Simulation summary

Formula; Symmetry; Case; Functional; Frequency of the highest optical mode at Γ in the computed cell [cm-1]
SnGeSeS; Cm; 2/2 SL; DFT-PBEsol; 227.8